{"compound": "Mo(110)-(2×1)-O (θ = 1/2, 3-fold hollow sites)", "system": "surface Mo atom (bonded to 2 O and 10 Mo, and to O of the adsorbate; 1.1 Å below the adsorbate-free surface's top heavy atom) beside reacted BuPO3H2 (split into C4H10O3P (on Mo) and H (on O)), coverage 0.55 per nm²", "method": "RPBE ΔSCF on r²SCAN+rVV10 geometries", "remark": "its lab check passed, but had no case like this; other products may be lower", "Mo 3d5/2 core-level binding energy relative to EF (calibrated against one experimental peak) [eV]": 228.33, "binding energy offset of the molybdenum 3d5/2 photoemission peak from the substrate's own peak [eV]": 0.43}
{"compound": "amorphous Al2O3 between Mo(110) electrodes with 6.2 more O per nm²", "system": "Mo atom (bonded to 1 O at 2.19 Å, 9 Mo at 2.61 to 3.12 Å and 1 Y at 3.46 Å; bonded to the added Y; in the electrode's outer plane) at Y on Al's site (2.4 Å into the amorphous Al2O3 from the electrode's outer plane) in a stack", "method": "LAK ΔSCF on r²SCAN geometries", "remark": "atoms' shifts narrowly missed their lab check; one small model of the interface; the stack has a lower, rebuilt form", "Fermi-level-referenced Mo 3d5/2 binding energy (calibrated with one measured line) [eV]": 228.14, "Mo 3d BE shift vs. the mean BE inside the defect-free electrode [eV]": 0.02}
{"compound": "pristine palladium (111) substrate", "system": "Mo atom (bonded to 2 O and 2 Cl, and to Pd of the surface) of intact adsorbed MoO2Cl2, coverage 0.95 per nm²", "method": "PBEsol ΔSCF on r²SCAN+rVV10 geometries", "remark": "its lab check passed, but had no case like this; its calibration, in a metal, may not carry over; at best metastable, as a reacted form is lower; less sure for a transition metal in a compound", "Mo 3d5/2 core-level binding energy relative to EF (calibrated against one experimental peak) [eV]": 229.65}
{"compound": "bare AlN(10-10)", "system": "Mo atom (bonded to 6 C) of intact adsorbed Mo(CO)6, coverage 1.08 per nm²", "method": "r²SCAN ΔSCF on r²SCAN+rVV10 geometries", "remark": "its lab check passed, but had no case like this; its calibration, in a metal, may not carry over; a bond of the surface opens; less sure for a transition metal in a compound", "Mo 3d5/2 binding energy (referenced to the vacuum level of the adsorbate-free surface, calibrated to one measured line) [eV]": 232.30}
{"compound": "Mo(110)/amorphous SiO2/Mo(110) with an excess of 1.8 O atoms nm⁻²", "system": "Mo atom (bonded to 1 C at 2.20 Å, 1 Si at 2.58 Å and 8 Mo at 2.58 to 3.19 Å; bonded to the added C; in the electrode's outer plane) at C on O's site (1.4 Å outside the electrode's outer plane) in a stack", "method": "PBEsol ΔSCF on r²SCAN geometries", "remark": "atoms' shifts narrowly missed their lab check; one small model of the interface; the stack has a lower, rebuilt form", "Fermi-level-referenced Mo 3d5/2 binding energy (calibrated with one measured line) [eV]": 227.83, "Mo 3d BE shift vs. the mean BE inside the defect-free electrode [eV]": -0.30, "Mo 3d core-level shift in the initial-state approximation, relative to the average for atoms inside the electrode in the absence of the defect [eV]": -0.28, "core-hole relaxation part of the Mo 3d chemical shift with respect to the average line inside the electrode in the pristine structure [eV]": -0.02}
{"compound": "amorphous InGaZnO4 surface at a coverage of 6.9 OH per nm²", "system": "Mo atom (in a molecule with no bond to the surface; bonded to 6 C) of intact adsorbed Mo(CO)6, coverage 0.86 per nm²", "method": "PBEsol ΔSCF on r²SCAN+rVV10 geometries", "remark": "its lab check passed, but had no case like this; one small patch, and a learned potential made the glass; the surface is metastable, as it has a lower form; its calibration, in a metal, may not carry over; less sure for a transition metal in a compound", "Mo 3d5/2 binding energy (referenced to the vacuum level of the adsorbate-free surface, calibrated to one measured line) [eV]": 233.56}
{"compound": "monoclinic-phase HfO2(010) between two Mo(110) electrodes", "system": "Mo atom (bonded to 1 H at 1.78 Å and 10 Mo at 2.69 to 3.15 Å; bonded to the added H; in the electrode's outer plane) at H on O's site (1.8 Å into the monoclinic HfO2(010) from the electrode's outer plane) in a stack", "method": "r²SCAN ΔSCF", "remark": "atoms' shifts narrowly missed their lab check; one small model of the interface; atoms move off their sites", "Fermi-level-referenced Mo 3d5/2 binding energy (calibrated with one measured line) [eV]": 227.96, "Mo 3d BE shift vs. the mean BE inside the defect-free electrode [eV]": -0.18}
{"compound": "bare InP(110)", "system": "Mo atom (bonded to 6 F, and to P of the surface) of intact adsorbed MoF6, coverage 0.68 per nm²", "method": "r²SCAN ΔSCF on r²SCAN+rVV10 geometries", "remark": "its lab check passed, but had no case like this; its calibration, in a metal, may not carry over; less sure, as electrons probably drifted into a level that the hole pulls down; functionals disagree widely; less sure for a transition metal in a compound", "Mo 3d5/2 binding energy (referenced to the vacuum level of the adsorbate-free surface, calibrated to one measured line) [eV]": 237.84}